crystal; space group; method; imaginary refractive index k of the film at 365 nm; optical constant n of the film at a wavelength of 365 nm
scandium iron silicide Sc₂Fe₃Si; P6₃/mmc, no. 194; r2SCAN, with independent particles; 2.78; 2.24
Fe3Co7; P4/mmm; r2SCAN, with independent particles; 3.49; 2.75
barium vanadium oxide Ba₅V₅O₁₄; P3̄m1, no. 164; r2SCAN with the gap of HSE06, with independent particles; 0.06; 1.95
magnesium molybdenum oxide MgMo₂O₄; Fd3̄m, no. 227; r2SCAN+U with the gap of HSE06, with independent particles; 0.23; 2.61
lithium manganese vanadium oxide LiMnVO₄; Cmcm, no. 63; r2SCAN+U with the gap of HSE06, with independent particles; 0.02; 2.56
yttrium ruthenium oxide Y₅Ru₂O₁₂; C2/m, no. 12; r2SCAN with the gap of HSE06, with independent particles; 0.20; 2.45
niobium gallium carbide Nb₄GaC₂; P6₃/mmc, no. 194; r2SCAN, with independent particles; 2.60; 2.94
Ba4NdIr3O12; C2/m; r2SCAN with the gap of HSE06, with independent particles; 0.44; 1.34
YPt₂Al₂ intermetallic; I4/mmm, no. 139; r2SCAN, with independent particles; 1.94; 2.19
Sr3Ni2O6; I4/mmm; r2SCAN, with independent particles; 0.56; 1.75
FePd₇ intermetallic; I4/mmm, no. 139; r2SCAN, with independent particles; 3.05; 1.50
HfMn₂ intermetallic; P6₃/mmc, no. 194; r2SCAN, with independent particles; 2.81; 2.47